DFT results

- the reaction Hf(CH3)2* + H* → Hf(CH3)* + CH4* on Si-terminated HfSi(210) (axes b < c < a): rev-vdW-DF2 (remark: the saddle is only one stage's, and another may be higher; DFT didn't follow the whole path) Hf-C bond length in the transition state (breaking bond) 2.41 Å, TS C···H distance (bond formation) 1.43 Å, imaginary frequency of the transition state (magnitude, rigid slab) 1053 cm^-1, net atomic Bader charges summed over the adsorbate in the transition state 0.12 e, ZPE(TS) − ZPE(reactant state) 0.01 eV
- reaction Hf(CH3O)(MeCp)2(CH3)(NH)* → Hf(CH3O)(MeCp)2(NH)* + CH3* on Hf/N-terminated HfN(100): rev-vdW-DF2 Hf-C bond length in the transition state (breaking bond) 2.74 Å, imaginary frequency of the transition state (magnitude, rigid slab) 56 cm^-1, net atomic Bader charges summed over the adsorbate in the transition state -1.45 e, ZPE(TS) − ZPE(reactant state) 0.00 eV